Computed values

| crystal | symmetry | case | theory | heat of solution of Sn [eV] | heat of solution of Sn at saturation [eV] | change of volume by one atom of Sn [Å³] |
|---|---|---|---|---|---|---|
| ZrHf₄N₅ | #87 | Sn at infinite dilution | r2SCAN | 4.43 | 4.43 | 3.1 |
| Zr₄BN₃ | #221 | Sn at infinite dilution | r2SCAN | 5.13 | 6.30 | 2.1 |